crystal	symmetry	system	functional	remark	result
reaction [Cu(H2O)6]²⁺ + C2H2N3⁻ ⇌ [Cu(C2H2N3)(H2O)5]⁺ + H2O in aqueous solution	-	ligand, in any protonation state: 1,2,4-triazole	ωB97M-V/SMD//B3LYP-D4 with no outer waters	this method missed its lab check; the method's mean absolute error on like measurements is 8.1 log units	log10 of the binding constant at 25 °C 12.8; standard Gibbs energy of reaction at 25 °C -72.9 kJ/mol
gaseous ZrBr2	-	-	ωB97M-V//PBE0-D3(BJ)	a ground state's spin is unsure	ground-state spin multiplicity 3
a-TiO2 (4.1 OH/nm²)	-	reaction O-H* + HfCl4 → O-HfCl3* + HCl at a full inhibitor layer of 3-hexyne (bound by hexyne + H* → C6H11*; 2.7 per nm²), less one molecule per cell,, 1.46 nm² supercell	optB88-vdW//r2SCAN+rVV10	not checked against measurements; an unconfirmed saddle; one patch of a glass that a learned potential made	transition-state energy (relative to the separated reactants) -1.30 eV; activation barrier (from the adsorbed state) 0.85 eV; shift of the transition-state energy by the inhibitor (inhibited less uninhibited surface, each at its best site) 0.08 eV
gaseous NbO2Cl⁺	-	doublet, cation of: chlorodioxoniobium	ωB97X-D3(BJ)	-	shortest Nb-O distance (center to ligand) 1.657 Å; longest Nb-O distance (center to ligand) 1.838 Å; Nb-Cl distance 2.219 Å; smallest Cl-Nb-O angle 109 degrees; largest Cl-Nb-O angle 110 degrees; O-Nb-O angle 99 degrees
beta-trisilicon tetranitride	P6_3/m	vacancy on the Si sublattice, ground-state structure at each charge state q	r2SCAN meta-GGA	the supercell may bias an open shell's anisotropy; not checked against measurements	slope of the formation energy with tensile biaxial strain in the (001) plane (charge 0) 77 meV/%; slope of the formation energy with tensile strain under uniaxial stress along [100] (charge 0, minimum over orientations) -29 meV/%; slope of the formation energy with tensile strain under uniaxial stress along [100] (charge 0, maximum over orientations) 116 meV/%
fcc Rh(111) roughened by a two-layer-high mound of about one monolayer of its own atoms	-	100 Å² surface cell	r2SCAN meta-GGA	not checked against measurements	fraction of reflected electrons that keep their in-plane wavevector 0.15; fraction of electrons reflected into another band 0.54
fluorinated β-Ga2O3(010), with 2.9 terminal F and 8.7 bridging F per nm²	-	etch step *GaF3 + HF(g) → *GaF3-F + H (on 1 O) (HF splitting its H-F bond), 1.37 nm² cell	RPBE//r2SCAN+rVV10	not checked against measurements; the surface is metastable, as it has a lower form	adsorption energy before reaction (negative if bound) -0.72 eV; reaction energy (from the separated reactants to the product) -0.33 eV
an O vacancy holding one H in amorphous InGaZnO4	-	47 sampled sites that can trap electrons, Fermi level at the conduction band minimum	HISS	a learned potential made the glass; not checked against measurements	share of sites whose stable charge is +1 98 %; share of sites whose stable charge is -1 2 %
baddeleyite-type hafnium(IV) oxide	-	defect pair of Hf-site Si and a H interstitial defect, ground-state structure at each charge state q	HSE06 hybrid DFT	not checked against measurements	change in formation energy at a hydrostatic volume change of -1.5% (charge +1, Fermi level at the valence band top) 71 meV; change in formation energy at a hydrostatic volume change of +1.5% (charge +1, Fermi level at the valence band top) -101 meV; change in formation energy at -2% biaxial strain in the (001) plane (charge +1, Fermi level at the valence band top) -325 meV; change in formation energy at +2% biaxial strain in the (001) plane (charge +1, Fermi level at the valence band top) -4 meV; change in formation energy at -1% strain under uniaxial stress along [100] (charge +1, Fermi level at the valence band top) -79 meV; change in formation energy at +1% strain under uniaxial stress along [100] (charge +1, Fermi level at the valence band top) 72 meV
Mg-doped monoclinic Hf0.5Zr0.5O2 (P21/c) with Mg on 3.12% of cation sites and charge-compensating vacancies on 1.56% of O sites	-	epitaxial constraint: polar phase (111), biaxial strain +1%, orientation of lowest energy for this phase, 1 SQS, Zr16Hf15MgO63	r2SCAN+rVV10	not checked against measurements	shortest edge of the pseudocubic cell 4.940 Å; middle edge of the pseudocubic cell 5.082 Å; longest edge of the pseudocubic cell 5.295 Å
N vacancy near the interface of Si3N4 on the polar faces of Al0.25Ga0.75N	-	3.7 Å inside the a-Si3N4 layer, measured from interface 2 with the N-face (000-1) of Al0.25Ga0.75N, site bonded to 3 Si atoms	HISS	one site in one model; shallow levels aren't counted; includes a wider rearrangement of the stack; the carrier is trapped on other atoms nearby; the defect moves or rebonds away from this site	stable charge with the Fermi level at the VBM of Al0.25Ga0.75N 3 e; stable charge with the Fermi level at the CBM of Al0.25Ga0.75N -1 e
gas-phase reaction LaCl2 → LaCl + Cl	-	-	a collision-limit estimate on ωB97M(2)//PBE0-D3(BJ)	not checked against measurements; a ground state's spin is unsure	log10 of an upper bound on the high-pressure rate constant in s⁻¹ (200 °C) -40.0; log10 of an upper bound on the high-pressure rate constant in s⁻¹ (300 °C) -30.3; log10 of an upper bound on the high-pressure rate constant in s⁻¹ (400 °C) -23.5